DFT results

Formula & System & Functional & Remark & Shortest Ta–Ta interatomic distance [Å] & Nearest-neighbor Ta-W distance (shortest) [Å] & net Bader charge of the Ta solute atom [e] & Grain boundary expansion relative to the clean boundary, measured along the boundary normal [Å] \\
\hline
Ta at the Σ3 (112)[1-10] symmetric tilt grain boundary (coherent twin) in bcc W & substituting for W, 8.13 solute atoms per nm² & r²SCAN & the solute's site lies off the boundary plane & 2.74 & 2.82 & 0.67 & 0.09 \\